r2SCAN gives a Ga atom (bonded to 6 O; to 5 O without the defect; 3.92 Å from the defect) at interstitial H (charge -1; as a hydroxyl; nearest metals Ga at 2.5 Å, In at 2.6 Å, Ga at 2.7 Å, In at 2.7 Å and In at 3.5 Å) in amorphous indium gallium oxide with an atomic In:Ga ratio of 1:2 (remark: such values missed their lab check; a learned potential made the glass; metals trap two of the electrons, and in HSE06 such forms are almost never as stable as charge +1; includes a lasting rearrangement of the glass) a ⁷¹Ga C_Q of 16.4 MHz and an electric-field-gradient (EFG) asymmetry η of 0.50.

r2SCAN predicts that the Si adatom on the Si-terminated C54 TiSi2(111) surface (ideal cut, with a the shortest axis and c the longest) (remark: not checked against measurements; another, rearranged cut of this plane is lower) has an effective formation energy, measured from the perfectly stoichiometric bulk crystal at 300 °C of 0.35 eV.

ωB97M-V//ωB97X-D3(BJ) predicts that gaseous TiCl3(NMe2) (name: trichloro(dimethylamido)titanium) has a ΔE for cation relaxation from the neutral equilibrium structure of -0.62 eV and an energy change of the anion on relaxation from the neutral geometry of -0.54 eV.

rev-vdW-DF2 predicts that the reaction C2H4* → 2 CH2* on Ni(111) (remark: this method missed its lab check) has an Ea from the adsorbed reactant of 0.94 eV and a transition-state energy relative to the gas-phase reactant of -0.16 eV.

harmonic transition-state theory on rev-vdW-DF2 predicts that dissociation of adsorbed SiHF2 into SiF2* and H* on Si-terminated TaSi2(10-12) (remark: this method missed its lab check on barriers) has a log10 of the forward rate constant in s⁻¹ at 200 °C of 10.2, a log10 of the forward rate constant in s⁻¹ at 300 °C of 10.8, a log10 of the forward rate constant in s⁻¹ at 400 °C of 11.1 and a log10 of the reverse rate constant in s⁻¹ at 300 °C, per site at unit coverages of 9.4.

rev-vdW-DF2 predicts that gaseous Ga2(C4H11N2)2(Me)4 (C4H11N2 has SMILES CC(C)(C)N[NH-]) (from the crystal with space group Pca21, 4 formula units per primitive cell, an ordered model of a disordered crystal) has a total dipole moment of 0.13 D, a mean r(Ga–C) of 1.976 angstrom and a mean r(Ga–N) of 2.046 angstrom.

PBEsol on HSE06 geometries predicts that interstitial C in α-quartz SiO2 (space group P3221) (charge +1, spin 1/2, about C1 symmetry, nucleus: C with 1 O at 1.17 Å and 2 Si at 1.97 to 2.00 Å, part of the defect, 1.17 Å from the atom with the most spin) (remark: a lower, rearranged state exists) has a ¹³C isotropic hyperfine parameter a_iso of -36.2 MHz, an anisotropic ¹³C HFC A_aniso (A∥ = A_iso + 2A_aniso) of 26.1 MHz and a Voronoi atomic spin population ρ of 0.238 electrons.

LDA predicts that zinc and silicon co-doped zinc blende GaN, 4.17 at.% Zn and 4.17 at.% Si on the cation sublattice (stress-free, one quasi-random Ga44Zn2Si2N48 cell) (remark: not checked against measurements) has a lattice constant a of 4.446 angstrom.

TASK on r2SCAN+rVV10 geometries gives tetragonal-phase (P4mm) PbTiO3(001) with SrO-terminated SrRuO3(001) top and bottom contacts shorted together (21 cation planes thick, ending in TiO2, cubic perovskite SrRuO3 strained to fit the film, abrupt single-domain model) (remark: the same calculation in HSE06 missed its lab check; sensitive to spin; carriers spilled into the film in r2SCAN+rVV10, so barriers and fields reflect a pinned band edge, not the interface) a Φn (P pointing away from the interface) of 1.84 eV, an electron Schottky barrier height with polarization pointing toward the interface of -0.13 eV, a hole SBH at the interface on the tail side of the polarization vector of 0.61 eV and a Schottky barrier for holes ΦBp (P toward the contact) of 2.58 eV.

r2SCAN predicts that B_i diffusion in β-Si3N4 (space group P63/m) (path: the lowest for long-range travel along one line, charge +1) (remark: not checked against measurements) has a minimum eigenvalue of ΔPij = Pij(saddle) − ⟨Pij(ground state)⟩, averaged over orientations, P being the elastic dipole tensor (positive for expansion) of 2.3 eV, a ΔP2 (ΔP1 ≤ ΔP2 ≤ ΔP3), principal values of the saddle-point elastic dipole minus the orientation-averaged ground-state dipole, positive = expansive of 4.8 eV and a ΔP_max, largest principal elastic dipole of the transition state after subtracting the orientation-averaged ground-state dipole (positive for dilatation of the crystal) of 23.5 eV.

LDA gives a monolayer of SnSe isostructural with SnS (at +1% biaxial strain, in a form with no polar shift, on the polar form's lattice) (remark: not checked against measurements) an energy difference ΔE relative to the polar phase of 1.04 meV per 4-atom cell.

r2SCAN+rVV10 predicts that one Ar atom in vitreous Si2N2O (at one cell's bottleneck, in a ring of 6 Si, 5 N and 1 O atoms, centred 1.82 Å from the nearest atom of the undisturbed glass, closest contact Ar to N 2.39 Å) (remark: a learned potential made the glass) has a hop length of 5.5 angstrom, a maximum net displacement of a glass atom in the jump over the barrier of 0.6 angstrom, a migration energy Em for that individual jump from its shallower side, computed with coarser settings of 1.33 eV and a barrier height of that single hop above the lower of its two minima, at coarser numerical settings of 3.75 eV.

r2SCAN+rVV10//rev-vdW-DF2 predicts that the reaction Mo(NH2)(Cp)* → MoCp(NH)* + H* on Mo/N-terminated β-Mo2N(001) (remark: the same calculation in rev-vdW-DF2 missed its lab check) has an Ea from the adsorbed reactant of 1.04 eV.

B3LYP-D4/C-PCM gives the second intermediate along the reaction coordinate for In–P cleavage by HF2⁻ in water (InP modeled as an In(OH)2(H2O)-PH2 cluster) (3 further explicit waters, etchant at 1 mol/L, a path on which the metal first binds the new group; at this point: with the bond whole and a new group other than water on the metal) a distance between the central In and the leaving P of 2.763 angstrom, an In-F bond length (entering group) of 2.101 angstrom and an angle between the newly bound group and the leaving group at the reaction center of 98 deg.

HSE06 gives an O vacancy in a stack of amorphous Al2O3 between TaN(001) electrodes with 4.8 more O per nm² (3.7 Å from the electrode's outer plane at interface 2, in the amorphous Al2O3, at a site bonded to 3 Al, 8.0×10¹³ per cm²) (remark: one site in one model; includes a wider rearrangement of the stack; not checked against measurements) a defect formation energy at the electrode Fermi level, referenced to O2 molecules of 5.47 eV, an energy to transfer this site's O into an inner interstitial site of the electrode (negative if energetically favourable) of 5.00 eV and a relocation energy of oxygen from this site to the nearest interface (negative if favorable) of 2.66 eV.

r2SCAN ΔSCF on r2SCAN+rVV10 geometries gives an F atom (bonded to 2 Al of the surface; one of 2 alike) of reacted XeF2 (split into Xe (with no bond to the surface) and 2 × F (on Al)) on pristine NiAl (110) facet (coverage 1.08 per nm²) (remark: not checked against measurements; other products may be lower) a F 1s binding energy plus the adsorbate-free surface's work function minus the 1s binding energy of F bonded to Xe in gaseous XeF2 of -1.57 eV, an initial-state term of ΔEB(F 1s) relative to F attached to Xe in XeF2 gas, after adding the work function Φ of the adsorbate-free surface of 0.87 eV and an electronic relaxation part of the work-function-corrected fluorine 1s XPS shift vs. F attached to Xe in XeF2 vapour (Φ of the adsorbate-free surface added) of -2.44 eV.

scalar-relativistic ωB97M-V gives the W–Tl pair (neutral atoms, isolated) (lowest electronic state found, head-on collision, by centre-of-mass energy) (remark: not checked against measurements) a classical turning point at 300 eV of 1.027 angstrom, a classical turning point at 1000 eV of 0.782 angstrom and a classical turning point at 3000 eV of 0.590 angstrom.

HSE06 gives an O vacancy with added S near the interface of amorphous Al2O3 on amorphous InGa3Zn2O8 (0.7 Å into the amorphous Al2O3 from interface 1) (remark: one site in one model; a metastable level; includes a wider rearrangement of the stack; this method missed its lab check) a thermodynamic transition level ε(+1/0) relative to the valence band maximum of amorphous InGa3Zn2O8 of 1.20 eV.

LDA predicts that Sc-doped wurtzite AlN with Sc on 8.33% of cation sites ((0001) film at +1% biaxial strain, one quasi-random Al44Sc4N48 cell, uniform polarization reversal through the layered hexagonal structure) (remark: not checked against measurements) has a transition-state energy for polarization switching, relative to the initial polar state of 267.4 meV per formula unit and an energy difference between the reversed and initial states at fixed dopant positions of 0.0 meV per formula unit.

r2SCAN gives a C atom occupying an Al lattice site in alpha-Al2O3 (remark: this charge state isn't settled) a net atomic charge of C from Bader analysis, defect charge state +1 of 2.35 e, a net atomic charge of C from Bader analysis, defect charge state 0 of 1.63 e, a net atomic charge of C from Bader analysis, defect charge state -1 of 1.06 e, a net atomic charge of C from Bader analysis, defect charge state -2 of 0.08 e, a net atomic charge of C from Bader analysis, defect charge state -4 of -1.13 e and a net atomic charge of C from Bader analysis, defect charge state -5 of -1.85 e.

harmonic transition-state theory on r2SCAN+rVV10//rev-vdW-DF2 gives the reaction MoH2Cp2* → MoHCp2* + H* on Mo(110) precovered with 1.7 (Cp) per nm² (1.75 nm² cell) (remark: the same calculation in rev-vdW-DF2 missed its lab check on clean surfaces' barriers; may be too fast, as any rise to the separated fragments isn't counted) a log10 of the forward rate constant in s⁻¹ at 200 °C of 9.0, a log10 of the forward rate constant in s⁻¹ at 300 °C of 9.8, a log10 of the forward rate constant in s⁻¹ at 400 °C of 10.4 and a log₁₀ of the reaction probability per gas-surface collision at 300 °C, without blocking by the layer of 0.0.

HSE06 gives Te-doped polar orthorhombic ZrO2 (Pca2₁) with Te on 6.25% of cation sites (stress-free, one quasi-random Zr30Te2O64 cell) (remark: not checked against measurements) a Hill average of the bulk modulus, KH of 196 GPa and a polycrystalline shear modulus in the Hill approximation of 103 GPa.

LAK on r2SCAN geometries gives an In atom (bonded to 5 O; 2.60 Å from the defect) at interstitial H (charge -1; as H on metal; nearest metals In at 2.0 Å, In at 2.0 Å, In at 2.6 Å, In at 2.8 Å and In at 3.4 Å) in amorphous-phase In2O3 (remark: such values missed their lab check, which had only other elements; a learned potential made the glass; usually not the lowest form at this charge) a ¹¹⁵In nuclear quadrupole coupling constant (C_Q) of 78 MHz.

r2SCAN+rVV10 predicts that the band of the umbrella of CH3 bonded to N (4 modes per cell) at the reacting site after the step Hf(NEtMe)4 → Hf(NEtMe)3* + NEtMe* on p(2×2) buckled-dimer reconstruction of clean Si(100) (1.2 nm² cell) (remark: the product may have lower forms) has an ω_harm (lowest mode of the band) of 1411 1/cm and an upper end of the band's harmonic frequency range of 1439 1/cm.

LDA predicts that few-layer MoSe2 (N = 3) in the AbA BaB AbA configuration (sites lettered from the bottom, anions in capitals) (remark: not checked against measurements; the LDA lacks long-range dispersion) has an interlayer binding energy Eb per interface of 13.65 meV/Å^2.

B3LYP-D4/C-PCM gives aqueous-phase scission of the silicon–tin bond in SiH2(OH)-SnH3 (a molecular model for SiGeSn) by HF (3 further explicit waters, etchant at 1 mol/L, associative path) (remark: this method missed its lab check) a Gibbs free energy at 25 °C of the upper point relative to the lower point (points taken from the ωB97M-V barrier) of 64.8 kJ mol⁻¹.

r2SCAN gives Mn diffusion along the Σ11 (113)[1-10] symmetric tilt grain boundary in fcc Cu (remark: this method missed its lab check) a sum of migration energy along [1-10] and any defect formation energy of 1.38 eV, a sum of migration energy along [33-2] and any defect formation energy of 1.78 eV, an activation energy in the easiest direction minus the bulk value of -0.51 eV and an Ea,gb(min) − Ea,bulk + ΔE_seg of -0.64 eV.

PBEsol predicts that ZrNi2Al5 (space group I4/mmm) (remark: not checked against measurements) has a λep of 0.200, a λtr along the a axis of 0.233, a transport electron-phonon coupling strength λtr for current along c of 0.191 and an ωln (log-averaged phonon frequency) of 22.8 meV.

PBE0-D3(BJ)//ωB97X-D3(BJ) gives gaseous Ta(NtBu)(NMe2)3 (name: (tert-butylimido)tris(dimethylamido)tantalum) (remark: not checked against measurements; the ion is at best metastable) an AEA of -0.38 eV and an anion VDE of 0.63 eV.

HSE06 predicts that substitutional N at the O site in a-InGaZnO with In:Ga:Zn = 2:1:1 (at an O site originally bonded to Zn at 1.98 Å, In at 2.07 Å, In at 2.15 Å, In at 2.28 Å) (remark: a learned potential made the glass; not checked against measurements, and a related check on crystals missed; the RPA puts such levels lower in energy; one site in one model) has a (−/+) defect level below the bottom of the conduction band of 0.59 eV.

PBE0-D3(BJ)/SMD//B3LYP-D4 with no outer waters and a literature proton hydration energy predicts that [Zr(H3SiO4)(OH)3(H2O)2] = [Zr(H3SiO4)(OH)4(H2O)]⁻ + H⁺ in aqueous solution (ligand, in any protonation state: silicate) (remark: the same calculation in ωB97M-V/SMD missed its lab check; the method's mean absolute error on like measurements is 4.1 log units) has a dissociation constant (pKa, 25 °C) of 10.3.

HSE06-D3//r2SCAN+rVV10 predicts that HfF4 adsorbed on hydroxylated anatase TiO2(001), with 4.7 terminal OH per nm² (coverage 0.78 per nm², intact) (remark: not checked against measurements; the real surface's reconstruction is left out) has a binding energy to the surface (negative if bound) of -2.06 eV.